When negative charge carriers (e⁻) in WO3 (tungsten trioxide) [Im-3] is calculated with r²SCAN + SOC (remark: The undoped crystal's own electrons and holes change the coefficient by 10 μV/K or more up to 10¹⁸ per cm³ at 900 K, and the second set's often at heavier doping and lower temperature too. Those values hang on the gap, and on giving electrons and holes the same relaxation time. r2SCAN usually makes a gap too narrow. HSE06 gives these bands a gap of 1.89 eV), the Seebeck coefficient at 600 K (doping 1e+18 per cm³) is -571 μV/K, the Seebeck coefficient at 600 K (doping 1e+19 per cm³) is -377 μV/K, the Seebeck coefficient at 600 K (doping 1e+20 per cm³) is -212 μV/K and the Seebeck coefficient at 600 K (doping 1e+21 per cm³) is -81 μV/K.